Calculated properties

Compound; Space group; Case; Method; Remark; Result
scission of SiH3Cl* into SiH3* and Cl* on the (011) face of IrSi terminated by Si (axes b < a < c); -; -; r2SCAN+rVV10//rev-vdW-DF2; "the same calculation in rev-vdW-DF2 missed its lab check; no saddle, as the path falls straight to the products; further bonds break past the saddle; the top lies below the separated reactants or products"; "E_max(proposed path) − E(adsorbed reactant) -0.03 eV; barrier along the proposed path, relative to the gas-phase reactant -0.49 eV"
wurtzite AlN; P63mc; arsenic dopant on an aluminum site, charge +1, spin 1/2, about Cs symmetry, nucleus: Al with 4 N at 1.88 to 1.90 Å, 7.71 Å from the atom with the most spin, mean of 2 alike; hybrid DFT (HSE06); this charge is never the stable one; "quadrupole coupling constant CQ(²⁷Al) 1.76 MHz; η_EFG 0.74; spin-up minus spin-down electron count in the atom's Voronoi cell 0.002 electrons; integrated s spin density inside the atomic PAW sphere 0.001 electrons; p-orbital spin population in the atom's PAW sphere 0.001 electrons"
beta-NiAl; -; tin dopant on a nickel site; DFT-PBEsol; not checked against measurements; "hydrostatic strain-induced shift in formation energy at ΔV/V = -1.5% 244 meV; hydrostatic strain-induced shift in formation energy at ΔV/V = +1.5% -237 meV; ΔEf at -2% biaxial strain in the (001) plane 215 meV; ΔEf at +2% biaxial strain in the (001) plane -236 meV; ΔE^f (σ ∥ [100], ε = -1%) 30 meV; ΔE^f (σ ∥ [100], ε = +1%) -36 meV"
electron-impact polar dissociation of LaO gas to O⁻ + La⁺; -; -; CCSD(T)//ωB97X-D3(BJ); "not checked against measurements; an atom's spin-orbit lowering may be too small"; thermodynamic threshold energy at 0 K 12.20 eV
tetragonal rutile SnO2; -; nitrogen dopant on an oxygen site, charge +1, spin 1, about Cs symmetry, nucleus: Sn with 5 O at 1.99 to 2.06 Å and 1 N at 2.43 Å, 2.43 Å from the atom with the most spin; DD-PBE0 on HSE06 geometries; "this charge is never the stable one; the isotropic part lacks core polarization"; "isotropic component of the tin-119 hyperfine tensor 293 MHz; anisotropic ¹¹⁹Sn hyperfine coupling constant b (A∥ = a + 2b) -6.99 MHz"
polar orthorhombic (Pca21) HfO2 with C on 6.25% of the cation sites; -; stress-free, one quasi-random Hf30C2O64 cell, single domain, axis 1 the long one and 3 along the polarization as counted from fluorite; DFT-PBEsol; not checked against measurements; "piezoelectric stress constant e33 -0.69 C m⁻²; piezoelectric stress constant e31 -1.28 C m⁻²; piezoelectric stress constant e32 -1.08 C m⁻²; piezoelectric stress constant e15 -0.21 C m⁻²; piezoelectric stress constant e24 0.52 C m⁻²"
3C-SiC; F-43m; nickel dopant on a silicon site, ground-state structure at each charge state q; DFT (r2SCAN); not checked against measurements; isotropic elastic dipole in charge state -1 with the Fermi level at the VBM (positive for lattice expansion) 3.9 eV
an SnS-type monolayer of SnS; -; at +2% strain along the armchair axis with the other axis held, relaxed from a polar start; DFT (LDA); not checked against measurements; "valence band edge referenced to the upper vacuum level -4.653 eV; E_CBM w.r.t. the vacuum above the top surface -3.458 eV"